We ran HSE06 on r2SCAN geometries on an In atom (bonded to 5 O; to 4 O without the defect; 2.86 Å from the defect) at interstitial H (charge -1; as a hydroxyl; nearest metals Ga at 2.3 Å, Ga at 2.8 Å, In at 2.9 Å, Zn at 2.9 Å and In at 3.3 Å) in amorphous In-Ga-Zn oxide (In:Ga:Zn = 2:2:1) (remark: such values missed their lab check, which had only other elements; a learned potential made the glass; metals trap two of the electrons, and in HSE06 such forms are almost never as stable as charge +1; includes a lasting rearrangement of the glass) and found that its ¹¹⁵In C_Q is -226 MHz. We ran PBEsol on r2SCAN geometries on one Li atom incorporated in the a-SiC:H network with 42% H (net charge +1, Fermi energy at midgap, cell average over ground-state sites) (remark: not checked against measurements; the glass is a bond-switching model; the glass settled further in some cells) and found that its solution energy relative to bulk Li is 0.01 eV and its incorporation energy relative to an isolated Li atom is -1.67 eV. When the aqueous conversion of [Zn(NH3)2(OH)(H2O)2]⁺ (trigonal bipyramidal, singlet) to [Zn(NH3)2(OH)(H2O)]⁺ (tetrahedral, singlet) (balanced by liquid water) is calculated with LC-ωPBE-D3(BJ)/SMD//B3LYP-D4 with no outer waters (remark: not checked against measurements), the ΔG°(25 °C) is -12.0 kJ/mol. When an intermediate of the gas-phase ligand exchange ScCl3 + SiH2Cl2 → ScHCl2 + SiHCl3 (singlet, with both the old and the new bonds) is calculated with r2SCAN-D4//ωB97X-D3(BJ) (remark: not checked against measurements), the ΔH_298 with respect to the isolated reactants is 41.6 kJ/mol. When Cl incorporated on the Al sublattice in cubic Al3Sc (Pm-3m) is calculated with PBEsol (remark: not checked against measurements), the ΔEf relative to the most stable Cl site (Al-rich limit set by E_f = 0 for a native defect) is 1.08 eV, the ΔEf relative to the most stable Cl site (Sc-rich limit set by E_f = 0 for a native defect) is 0.00 eV and the defect formation energy relative to the lowest-energy Cl site, with chemical potentials halfway between their extremes is 0.00 eV. We ran vdW-DF2 on N2 on bare θ-phase TaN(0001) terminating in Ta (adsorbed as the whole molecule, 1.12 per square nanometre) (remark: the surface is metastable, as it has a lower form) and found that its minimum N-Ta distance between adsorbate N and surface Ta is 2.12 Å. When SiH3SiH adsorbed on Si-terminated TiSi2(111) (Strukturbericht C54) is calculated with RPBE//rev-vdW-DF2 (remark: the same calculation in rev-vdW-DF2 missed its lab check), the formation energy w.r.t. SiH4(g) + H2(g) is 0.07 eV. When the gas-phase dissociation YCl3(OMe2) → YCl3 + Me2O is calculated with PBE0-D3(BJ)//ωB97X-D3(BJ) (remark: not checked against measurements), the 0 K bond dissociation energy is 1.37 eV. We ran RPA@r2SCAN on r2SCAN+rVV10 geometries on tetragonal HfO2 (P42/nmc) (lattice-matched to the polar phase's (001) plane under -2% biaxial strain, in its own preferred orientation by energy) (remark: the same calculation in r2SCAN+rVV10 missed its lab check) and found that its energy above the polar Pca2_1 film is 68.8 meV per formula unit. We ran r2SCAN ΔSCF on r2SCAN+rVV10 geometries on a Cl atom (in AlCl2; bonded to Al; Cl-Al 2.08 Å) of reacted AlCl3 (split into AlCl2 (on O) and Cl (on Mo)) on Mo(110)-(2×1)-O (θ = 1/2, 3-fold hollow sites) (surface concentration Γ = 0.89 nm⁻²) (remark: its lab check passed, but had no case like this; other products may be lower) and found that its Cl 2p3/2 BE (vs. EF, one-point calibration to experiment) is 199.16 eV. We ran PBEsol on substitutional Ni on the Al sublattice paired with a single Al vacancy in orthorhombic Ni5Al3 (Cmmm) (with b the longer of the a and b axes) (remark: the same calculation in r2SCAN missed its lab check on diffusion in compounds; a lower path may exist; a lower form of the defect may exist) and found that its energy barrier for migration in the a direction, Em is 2.09 eV, its diffusion activation energy Q along the a axis, defect formation plus migration, stoichiometric composition at 300 °C is 4.07 eV, its Em along b is 2.05 eV and its activation energy for diffusion along b (formation + migration), stoichiometric crystal at 300 °C is 4.04 eV. When gallium-doped Al0.83Sc0.17N, hexagonal BN-like polymorph with planarity enforced, 8.33% cation-site doping (stress-free, Al36Sc8Ga4N48 SQS supercell, one configuration) is calculated with HSE06 on r2SCAN+rVV10 geometries (remark: this method missed its lab check), the calculated VBM–CBM gap (counting any defect levels) is 3.5 eV. We ran r2SCAN+rVV10 on Mg-Hf co-doped wurtzite AlN with 8.33% Mg and 8.33% Hf on the cation sites ((0001) epitaxial film, -1% biaxial strain, alloy modeled by one Al40Mg4Hf4N48 SQS) and found that its mean Z* of N normal to the c axis is -2.58 e and its mean BEC of N along c is -2.76 e. When cubic TaCr2 (Fd-3m) is calculated with r2SCAN + Boltzmann transport with electron-phonon scattering (remark: this method missed its lab check), the electron-phonon resistivity ρe-ph at T = 295 K is 36.4 micro-ohm cm and the electron mean free path at 295 K, ρλ/ρph is 2.83 nm. When a Ga dangling bond back-bonded to three N atoms near the interface of Si3N4 on the polar faces of Al0.25Ga0.75N (0.6 Å into the Al0.25Ga0.75N from interface 1, the metal face, (0001), of Al0.25Ga0.75N against Si3N4, total charge 0, reaction: Ga• + H2 → Ga-H + H) is calculated with LC-ωPBE (remark: one path at one site in one model; the released atom ends up bonded, not free; an end point may not be fully relaxed; more than one step, with one saddle converged; the path dips below its start; not checked against measurements), the Ea (forward) is 0.35 eV. When C2/δ-Ni2Si(100) (Ni-terminated, axes b < a < c) is calculated with rev-vdW-DF2 (remark: this method missed its lab check), the formation energy w.r.t. CH4(g) + H2(g) is 3.85 eV. When an O vacancy that has trapped two H in amorphous In–Ga–Zn oxide of composition In:Ga:Zn = 3:2:1 (EF = EC, with ½O2 and ½H2 as reference states) is calculated with r2SCAN (remark: a learned potential made the glass; not checked against measurements), the root-mean-square deviation of the formation energy from its site average, charge +2 is 0.44 eV and the root-mean-square deviation of the formation energy from its site average, charge 0 is 0.35 eV. When hydrogen interstitial defect in a-In-Ga-O, In/Ga = 1/1 (180-atom model no. 4, EF = E_CBM, chemical potential from ½H2) is calculated with DD-PBE0 (remark: a learned potential made the glass; the activation energy is too high, to judge by measurements), the sum of the lowest formation energy and the long-range migration barrier, charge +1 is 0.75 eV. When a freestanding Hf0.5Zr0.5O2 membrane with (001) faces and 6 cation layers, derived from the polar oIII polymorph (Pca2_1) (polar axis c, Hf and Zr in alternate planes, with 1 × (O replaced by N on the positive face and H⁺ added on the negative face) per 26 Å² cell) is calculated with HSE06 on r2SCAN+rVV10 geometries (remark: not checked against measurements; rough, as the bare film leaves this phase), the E(modified film + released H2O) − E(bare film + consumed NH3), per pair of charges added to the faces is 2.744 eV. When HfCl4 adsorbed on a full inhibitor layer of 1,3-diisopropylimidazol-2-ylidene (bound by IiPr → C9H15N2* + ½ H2; 1.3 per nm²) on W (110), bare (slab cell with a surface area of 1.48 nm²) is calculated with transition-state theory on rev-vdW-DF2//r2SCAN+rVV10 (remark: not checked against measurements; with estimated vibrations), the kB T² d ln k_des/dT for molecular desorption at 250 °C is 2.00 eV, the lg(k_des/s⁻¹), molecular desorption, T = 150 °C is -5.6, the lg(k_des/s⁻¹), molecular desorption, T = 250 °C is -1.0 and the lg(k_des/s⁻¹), molecular desorption, T = 350 °C is 2.1. When Co(CH3CH(CH2)CH3)Cl adsorbed on Al/Co-terminated CoAl(110) is calculated with optB88-vdW//rev-vdW-DF2 (remark: the same calculation in rev-vdW-DF2 missed its lab check; the program warned about an electronic state), the ΔEf [Co(s), CH4(g), HCl(g), H2(g) reference] is 1.72 eV. When the reaction SiH3* + H* → SiH2* + H2(g) (elimination from an adsorbed fragment; the group's H leaves with the other site's H) at two bonded surface atoms (Ga-H and N-SiH3) on otherwise clean GaN(10-10) surface (lateral cell area of 1.32 nm²) is calculated with ωB97M-V//r2SCAN+rVV10 (remark: not checked against measurements), the ΔE to the non-interacting products (reaction energy) is 2.38 eV, the reaction energy with products still adsorbed is 2.11 eV and the E_des (product) is 0.26 eV. We ran r2SCAN+rVV10 on Pca21-phase ZrO2 doped with 6.25% Al and 3.12% Ce (cation-site basis) and containing 1.56% compensating O vacancies (O-site basis) (zero stress, single Zr29Al2CeO63 SQS, lowest-energy unconstrained switching path found, 32 f.u. reversed) and found that its average volume per cation in the transition-state structure is 33.94 Å3 and its calculated VBM–CBM gap (at the transition state) is 2.2 eV. When the gas-phase reaction [InI]2 → 2 InI is calculated with PBE0-D3(BJ), the enthalpy of dissociation at 298 K is 85.4 kJ/mol and the ΔS_rxn at 298 K and 1 bar is 131 J/(mol K).